At the DFT (r2SCAN) level, ErS2 (P4/nmm, no. 129) shows an interband ε2 (3 eV) of 1.2 and an interband ε2 (5 eV) of 8.0.